Computed values

bare Si(100), with buckled dimers (p(2×2)), surface Si atom (bonded to 3 Si, and to Cl of the adsorbate; 0.3 Å below the adsorbate-free surface's top heavy atom) beside the adsorbed product of the step HfCl4 → HfCl3* + Cl*, coverage 0.85 per nm² by r²SCAN+rVV10 (remark: the product may have lower forms) => shortest bond length Si-Si 2.36 Å, longest bond length Si-Si 2.40 Å, bond length Si-Cl (to the adsorbate) 2.08 Å